DFT results

Task: estimate the PBEsol result for the neutral Cu interstitial in diamond cubic Sn (32-atom supercell, referenced to the pure elements) (remark: doubtful).
Answer: formation energy 1.27 eV

Task: estimate the SevenNet-l3i5+D3(BJ) (machine-learned potential) result for a neutral Rb vacancy defect in orthorhombic B1 F4 Rb1 [Cmcm, no. 63] (36-atom supercell, referenced to the pure elements).
Answer: formation energy 5.19 eV

Task: estimate the PBEsol result for a neutral Nb vacancy (3-fold site) in Nb3AlC2 [P63/mmc] (48-atom cell, from the pure elements).
Answer: formation energy 4.07 eV

Q: What does PBE give for neutral Ru on the Cu site in tetragonal As2 Ba1 Cu1 Ru1 [I-4m2, no. 119] (25-atom supercell, referenced to the pure elements)?
A: The formation energy is -0.90 eV.

Q: What does PBE give for a neutral P vacancy defect in trigonal Ga2 In1 P1 Sb2 [P3m1, no. 156] (24-atom supercell, referenced to the pure elements) (remark: doubtful)?
A: The formation energy is 1.79 eV.

Task: estimate the r²SCAN result for a neutral O vacancy defect in hexagonal LiO (32-atom host supercell, Li-rich regime).
Answer: formation energy -2.23 eV

Task: estimate the WC result for a neutral Zn vacancy defect (site 6 of 7) in monoclinic S1 Zn1 [Cm, no. 8] (42-atom host supercell, Zn-rich regime) (remark: doubtful: it includes the strain energy of another functional's geometry).
Answer: formation energy 4.06 eV

Task: estimate the PBEsol result for neutral Zr on the Al site in Zr₂AlC MAX phase [P6₃/mmc, no. 194] (32-atom supercell, referenced to the pure elements).
Answer: formation energy 0.91 eV

Task: estimate the PBEsol result for a neutral Se vacancy defect in tetragonal Al1 Se4 V1 [I-4, no. 82] (30-atom supercell, referenced to the pure elements).
Answer: formation energy 2.45 eV

Task: estimate the rSCAN result for a neutral Ni vacancy defect in D03 Fe₃Ni (32-atom host supercell, Fe-rich regime) (remark: doubtful: it includes the strain energy of another functional's geometry).
Answer: formation energy 1.57 eV

Q: What does PET-OMat-S (machine-learned potential) give for a neutral Se interstitial in wurtzite CdSe (36-atom host supercell, Cd-rich regime)?
A: The formation energy is 2.66 eV.

Task: estimate the SevenNet-0 (machine-learned potential) result for neutral As on the In site in cubic As3 In4 P1 [P-43m, no. 215] (32-atom supercell, referenced to the pure elements).
Answer: formation energy 1.00 eV

Task: estimate the PBE result for a neutral Nb vacancy defect in cubic Co4 Nb1 Ti1 [F-43m, no. 216] (24-atom supercell, referenced to the pure elements).
Answer: formation energy 2.57 eV

Task: estimate the RPBE result for a neutral P vacancy (site 5 of 5) in In2Ga4P5As [Pm] (24-atom cell, from the pure elements) (remark: doubtful: it includes the strain energy of another functional's geometry).
Answer: formation energy 1.95 eV

Q: What does r²SCAN give for a neutral O vacancy defect (next to 2 W) in orthorhombic Ir1 O5 W1 [Amm2, no. 38] (28-atom supercell, referenced to the pure elements)?
A: The formation energy is 4.99 eV.

Task: estimate the MACE-MPA-0 (machine-learned potential) result for a neutral N vacancy defect (site 3 of 4) in orthorhombic Ge3 N8 Si3 [Imm2, no. 44] (28-atom supercell, referenced to the pure elements).
Answer: formation energy 3.99 eV

Q: What does PBE give for a neutral Ni vacancy in PtNi2 [P-3m1] (27-atom cell, Pt-rich)?
A: The formation energy is 1.33 eV.

Task: estimate the PET-OMat-S (machine-learned potential) result for a neutral Si-on-P antisite in chalcopyrite MgSiP2 [I-42d] (32-atom cell, from the pure elements).
Answer: formation energy 1.95 eV

Task: estimate the rev-vdW-DF2 result for neutral S on the W site (next to 3 S and 3 Se) in trigonal S1 Se3 W2 [P3m1, no. 156] (24-atom supercell, referenced to the pure elements).
Answer: formation energy 5.48 eV

Task: estimate the PET-OMAD-S (machine-learned potential) result for a neutral S vacancy defect in trigonal Hf1 S1 Te1 [P3m1, no. 156] (27-atom supercell, referenced to the pure elements) (remark: doubtful: it includes the strain energy of another functional's geometry).
Answer: formation energy 3.91 eV

Task: estimate the MACE-MPA-0+D3(BJ) (machine-learned potential) result for a neutral Te vacancy in W2SSe2Te [P3m1] (24-atom cell, from the pure elements).
Answer: formation energy 1.32 eV

Q: What does PET-OMat-S (machine-learned potential) give for neutral Si on the Pd site in tetragonal Gd1 Pd1 Ru1 Si2 [I-4m2, no. 119] (25-atom supercell, referenced to the pure elements)?
A: The formation energy is 1.83 eV.

Q: What does PBEsol give for a neutral O vacancy (3-fold site) in Hf2ZrSnO8 [Fmm2] (24-atom cell, from the pure elements) (remark: doubtful: a label or description may not fit the structure that was computed)?
A: The formation energy is 3.43 eV.

Task: estimate the PBE+D3(BJ) result for neutral Bi on the Se site (site 6 of 6) in monoclinic Bi1 Sb3 Se6 [Cm, no. 8] (30-atom supercell, referenced to the pure elements).
Answer: formation energy 1.92 eV

Task: estimate the r2SCAN+rVV10 result for neutral Lu on the Al site in orthorhombic Al2 Lu1 O6 Y1 [Imm2, no. 44] (40-atom supercell, referenced to the pure elements) (remark: doubtful: it includes the strain energy of another functional's geometry).
Answer: formation energy 0.72 eV

Q: What does PBEsol give for a neutral Hf vacancy defect (next to 2 C and 4 N) in orthorhombic C1 Hf4 N3 [Cmmm, no. 65] (32-atom supercell, referenced to the pure elements)?
A: The formation energy is 4.12 eV.

Task: estimate the SevenNet-l3i5 (machine-learned potential) result for a neutral O vacancy (site 1 of 7) in Mg4Zn3O7 [Cm] (28-atom cell, from the pure elements).
Answer: formation energy 4.41 eV

Task: estimate the PBEsol result for a neutral O vacancy defect (site 2 of 4) in orthorhombic O9 Re1 W2 [Cmmm, no. 65] (24-atom supercell, referenced to the pure elements).
Answer: formation energy 4.41 eV

Task: estimate the PET-OMat-S (machine-learned potential) result for a neutral H interstitial in MgZnO2 [R-3m] (28-atom cell, from the pure elements).
Answer: formation energy 2.57 eV

Task: estimate the r2SCAN+D4 result for neutral Se on the Ga site (site 2 of 2) in defect chalcopyrite HgGa₂Se₄ (35-atom supercell, referenced to the pure elements) (remark: doubtful: it includes the strain energy of another functional's geometry).
Answer: formation energy 3.55 eV

Task: estimate the PBE+D3(BJ) result for a neutral Mo vacancy defect (site 3 of 3) in orthorhombic Mo3 S8 Ta1 [Pmm2, no. 25] (24-atom supercell, referenced to the pure elements).
Answer: formation energy 5.59 eV

Q: What does r²SCAN give for a neutral Al vacancy in Zr5Al2C3 [C2/m] (30-atom cell, from the pure elements)?
A: The formation energy is 2.69 eV.